First-principles data

When PtN2O2 in R-3m (+4.5% biaxial strain in the (0001) plane) is calculated with BEEF-vdW, the strain energy is 36.00 meV/atom and the average in-plane stress (tensile positive) is 8.200 GPa. We ran DFT (r2SCAN) on La6Al3Ga2Ge in C2, monoclinic and found that its formation energy from the elements is -0.6 eV atom⁻¹. We ran hybrid DFT (HSE06) on ordered AgGe0.5Si0.5S2 in Fmm2, orthorhombic and found that its calculated min. direct gap is 2.068 eV. We ran PBEsol+DMFT on FeVO4 in F222, orthorhombic and found that its calculated energy gap is 0.0 eV. Measurements on FeVO4 (phase I, P-1) find a band gap of 2.1 eV. We ran r2SCAN+D4 on ordered Ga0.75Al0.25P0.25As0.75 in Pmm2, orthorhombic and found that its static ε_r is 12. When TaPd in P4/nmm is calculated with DFT (LDA), the formation energy from the elements is -0.4 eV atom⁻¹. We ran DFT (LDA) on YBr2Cl in P1, triclinic (lattice fixed to that of ScBr2Cl) and found that its calculated min. direct gap is 3.381 eV. When CaPdPtGa2 in I-4m2 is calculated with DFT (r2SCAN), the N(E) within ~0.2 eV of E_F is 0.458 states/eV per atom, the direction-averaged Drude plasma frequency is 4.692 eV, the ab-plane unscreened plasma frequency is 4.485 eV, the bare c-axis plasma frequency ω_p,c is 5.080 eV, the directionally averaged resistivity–mean free path product is 13.84 10⁻¹⁶ Ω m² and the in-plane ρλ product is 13.02 10⁻¹⁶ Ω m². We ran DFT (r2SCAN) on ordered Ga0.25Sc0.5Al0.25N in Pmmm, orthorhombic and found that its crystallographic density D_x is 4.909 g/cc, its average nearest-neighbour interatomic distance is 2.153 Å, its length of lattice vector a is 3.070 Å, its lattice parameter b is 4.350 Å, its c-axis lattice parameter is 6.147 Å and its ⟨d⟩ from the Ga site to its 6 NNs is 2.205 Å. We ran WC on CrP2 in P-6m2, hexagonal and found that its elastic constant C44 is 97.34 GPa, its Poisson's ratio (Voigt–Reuss–Hill average) is 0.271, its speed of sound (longitudinal, polycrystalline) is 7.519 km/s, its polycrystalline transverse sound velocity is 4.213 km/s and its Debye temperature from elastic constants is 578.3 K. When AuInAg2 in P4/mmm, tetragonal is calculated with DFT (r2SCAN), the crystallographic density D_x is 11.68 g/cc, the average nearest-neighbour interatomic distance is 2.906 Å, the length of lattice vector a is 3.098 Å, the c-axis lattice parameter is 7.815 Å and the ⟨d⟩ from the Ag site to its 13 NNs is 3.047 Å. When LiTlSSe in Cc, monoclinic is calculated with DFT (LDA) (remark: doubtful: it includes the strain energy of another functional's geometry), the formation energy from the elements is -0.7 eV atom⁻¹.